Simulation summary

Task: estimate the RPBE//r2SCAN+rVV10 result for the reaction O-SiCl3* + N2H4 → O-SiCl2(NHNH2)* + HCl (co-reactant's ligand exchange; following O-H* + SiCl4 → O-SiCl3* + HCl; the grafted Si is bonded to one O of the surface) on OH-terminated α-cristobalite SiO2(101) with 4.9 OH nm⁻² as single silanols (1.63 nm² cell) (remark: r2SCAN+rVV10 missed its lab check on barriers; a lower path may exist).
Answer: activation barrier (from the adsorbed state) 0.86 eV, transition-state energy (relative to the separated reactants) 0.38 eV, reverse barrier (from the adsorbed products) 0.25 eV and overall barrier (largest rise from any state to a later one, desorption included) 0.86 eV

Q: What does HSE06-D3(BJ)//r2SCAN+rVV10 give for the etch step (*Ge)SiH2F + HCl(g) → *GeH + SiH2ClF(g) (HCl breaking the last Si-Ge back bond) on Ge(111), with one H on each top Ge atom (1.25 nm² cell) (remark: r2SCAN+rVV10 missed its lab check on barriers)?
A: The activation barrier (from the adsorbed state) is 1.25 eV, the transition-state energy (relative to the separated reactants) is 1.00 eV, the reverse barrier (from the adsorbed products) is 1.78 eV and the overall barrier (largest rise from any state to a later one, desorption included) is 1.25 eV.

Task: estimate the rev-vdW-DF2//r2SCAN+rVV10 result for the etch step (*Si)(*SiH)2SiI + I(g) → (*SiH)2SiI2 + *Si• (I• breaking the Si-Si back bond) on Si(110) with one H bonded to every outermost Si atom (1.25 nm² cell) (remark: r2SCAN+rVV10 missed its lab check on barriers; semilocal DFT tends to lower or remove radicals' barriers).
Answer: activation barrier (from the adsorbed state) 0.64 eV and reverse barrier 0.44 eV

Task: estimate the RPBE//r2SCAN+rVV10 result for the etch step (*N)2(*NH)Si(OH) + H2O(g) → (*N)(*NH)Si(OH)2 + *NH (H2O breaking the Si-N back bond (to *N), with a neighbouring group of the surface as the proton's relay) on β-Si3N4(0001) with surface group densities of 6.0 nm⁻² for OH and 6.0 nm⁻² for NH (1.50 nm² cell) (remark: r2SCAN+rVV10 missed its lab check on barriers; the saddle may be that of another motion; the surface is metastable, as it has a lower form).
Answer: activation barrier (from the adsorbed state) 2.11 eV, transition-state energy (relative to the separated reactants) 1.88 eV and reverse barrier 0.35 eV